DFT results

| crystal | case | method | remark | thermochemical threshold energy at 0 K [eV] |
|---|---|---|---|---|
| gas-phase dissociative electron attachment e⁻ + HfCl3(acac) → HfCl3 + acac⁻ | acac: acetylacetonato | PBE0-D3(BJ)//ωB97X-D3(BJ) | not checked against measurements | 2.78 |
| gas-phase dissociative ionization e⁻ + BCl(NMe3) → B(NMe3) + Cl⁺ + 2 e⁻ | - | PBE0-D3(BJ)//ωB97X-D3(BJ) | not checked against measurements | 17.76 |
| gas-phase dissociative ionization e⁻ + Si(OMe)2(OtBu) → Si(OMe)(OtBu)⁺ + OCH3 + 2 e⁻ | - | PBE0-D3(BJ)//ωB97X-D3(BJ) | not checked against measurements | 10.85 |
| electron-induced cleavage of a free TiF3(NH3) molecule into neutral TiF3, the NH3⁺ fragment ion and 2 outgoing electrons | - | r2SCAN-D4//ωB97X-D3(BJ) | not checked against measurements | 10.79 |
| gas-phase dissociative ionization e⁻ + Nb(NtBu) → Nb⁺ + NtBu + 2 e⁻ | - | CCSD(T)//ωB97X-D3(BJ) | not checked against measurements; a large triples correction; an atom's spin-orbit lowering may be too small | 12.30 |
| gas-phase dissociative electron attachment e⁻ + InEt2 → InEt + C2H5⁻ | - | ωB97M-V//ωB97X-D3(BJ) | not checked against measurements | 1.17 |
| gas-phase dissociative ionization e⁻ + Si(OMe)3(OPh) → Si(OMe)2(OPh)⁺ + OCH3 + 2 e⁻ | - | PBE0-D3(BJ)//ωB97X-D3(BJ) | not checked against measurements | 11.29 |
| gas-phase dissociative electron attachment e⁻ + GeMe(NH2)2 → Ge(NH2)2 + CH3⁻ | - | CCSD(T)//ωB97X-D3(BJ) | not checked against measurements | 0.95 |
| gas-phase dissociative electron attachment e⁻ + SeEtCl → SeCl + C2H5⁻ | - | CCSD(T)//ωB97X-D3(BJ) | not checked against measurements | 2.84 |
| electron-impact cracking of OCH2CF3 gas to CF3⁺ + HCHO + 2e⁻ | parent molecule: 2,2,2-trifluoroethoxyl radical | PBE0-D3(BJ)//ωB97X-D3(BJ) | not checked against measurements | 10.01 |
| gas-phase dissociative electron attachment e⁻ + EtCHO → C2H5 + HCO⁻ | parent molecule: propanal | B2GP-PLYP-D3(BJ)//ωB97X-D3(BJ) | not checked against measurements | 3.23 |
| gas-phase ion-pair formation e⁻ + IMe → C5H7N2⁺ (SMILES [CH2]n1[c-][n+](C)cc1) + H⁻ + e⁻ | parent molecule: 1,3-dimethylimidazol-2-ylidene | r2SCAN-D4//ωB97X-D3(BJ) | not checked against measurements | 10.13 |
| gas-phase ion-pair formation e⁻ + Rh(hfac)(C2H4)2 → Rh(C2H4)2⁺ + hfac⁻ + e⁻ | hfac: hexafluoroacetylacetonato | r2SCAN-D4//ωB97X-D3(BJ) | not checked against measurements; a ground state's spin is unsure | 7.05 |
| O-loss channel forming PbF⁻ in DEA to gaseous PbOF | - | B2GP-PLYP-D3(BJ)//ωB97X-D3(BJ) | not checked against measurements | 1.71 |
| electron-attachment-induced cleavage of vapor-phase GaBrI into neutral GaBr and the atomic iodine anion | - | CCSD(T)//ωB97X-D3(BJ) | not checked against measurements | -2.09 |
| gas-phase dissociative ionization e⁻ + Sn(OH)(acac) → Sn(OH) + acac⁺ (rearranged) + 2 e⁻ | acac: acetylacetonato | PBE0-D3(BJ)//ωB97X-D3(BJ) | not checked against measurements | 12.21 |
| gas-phase ion-pair formation e⁻ + Ga(allyl) → Ga⁺ + allyl⁻ + e⁻ | - | ωB97M-V//ωB97X-D3(BJ) | not checked against measurements | 7.68 |
| H⁺ fragment ion production via e⁻ + HfH2Cl → HfHCl + H⁺ + 2e⁻ in the gas phase | - | r2SCAN-D4//ωB97X-D3(BJ) | not checked against measurements | 16.81 |
| H-loss channel forming HOPO2OH⁻ in DEA to gaseous H3PO4 | parent molecule: phosphoric acid | B2GP-PLYP-D3(BJ)//ωB97X-D3(BJ) | not checked against measurements | 0.56 |
| gas-phase dissociative ionization e⁻ + ZnCl(OMe) → Zn(OMe) + Cl⁺ + 2 e⁻ | - | r2SCAN-D4//ωB97X-D3(BJ) | not checked against measurements | 17.43 |
| Cl-loss channel forming RuHCl⁻ in DEA to gaseous RuHCl2 | - | B2GP-PLYP-D3(BJ)//ωB97X-D3(BJ) | not checked against measurements | 1.55 |
| the gas-phase dissociative electron attachment e⁻ + Si3H8 → SiH(SiH3)2 + H⁻ | - | B2GP-PLYP-D3(BJ)//ωB97X-D3(BJ) | not checked against measurements | 3.07 |
| gas-phase dissociative electron attachment e⁻ + As(tBu)Cl2 → AsCl2 + tBu⁻ | - | CCSD(T)//ωB97X-D3(BJ) | not checked against measurements | 2.58 |
| gas-phase dissociative electron attachment e⁻ + MoCp(CO)2(NO) → Mo(CO)2(NO)⁻ + Cp | - | ωB97M-V//ωB97X-D3(BJ) | not checked against measurements | 3.54 |